Within CCSD(T)//ωB97X-D3(BJ), the gas-phase dissociative ionization e⁻ + SiH(OMe)2 → Si(OMe)2 + H⁺ + 2 e⁻ (remark: not checked against measurements) is found to have a thermochemical reaction threshold ΔE(0 K) of 15.28 eV.
Within r²SCAN-D4//ωB97X-D3(BJ), the gas-phase dissociative electron attachment e⁻ + HSCH2CH2SH → CH2CH2SH⁻ (as loosely held pieces) + SH (parent molecule: 1,2-ethanedithiol) (remark: not checked against measurements) is found to have a thermochemical reaction threshold ΔE(0 K) of 1.09 eV.
Within B2GP-PLYP-D3(BJ)//ωB97X-D3(BJ), the gas-phase dissociative electron attachment e⁻ + ClNO2 → ClNO + O⁻ (remark: not checked against measurements) is found to have a thermochemical reaction threshold ΔE(0 K) of 1.59 eV.
Within r²SCAN-D4//ωB97X-D3(BJ), the gas-phase dissociative electron attachment e⁻ + AlH2(OMe) → AlH2⁻ + OCH3 (remark: not checked against measurements) is found to have a thermochemical reaction threshold ΔE(0 K) of 3.71 eV.
the gas-phase dissociative ionization e⁻ + GaH3(NHMe2) → GaH3 + HNMe2⁺ + 2 e⁻ was studied in r²SCAN-D4//ωB97X-D3(BJ) (remark: not checked against measurements), where its thermochemical reaction threshold ΔE(0 K) equals 9.05 eV.
Within r²SCAN-D4//ωB97X-D3(BJ), the gas-phase dissociative electron attachment e⁻ + SeO(OH)2 → SeO(OH)⁻ + OH (remark: not checked against measurements) is found to have a thermochemical reaction threshold ΔE(0 K) of 1.47 eV.
the gas-phase ion-pair formation e⁻ + AsHBr2 → AsHBr⁺ + Br⁻ + e⁻ was studied in ωB97M-V//ωB97X-D3(BJ) (remark: not checked against measurements), where its thermochemical reaction threshold ΔE(0 K) equals 8.00 eV.
the gas-phase dissociative electron attachment e⁻ + Ru(CO)4(PH3) → Ru(CO)3(PH3)⁻ + CO was studied in r²SCAN-D4//ωB97X-D3(BJ) (remark: not checked against measurements), where its thermochemical reaction threshold ΔE(0 K) equals -0.10 eV.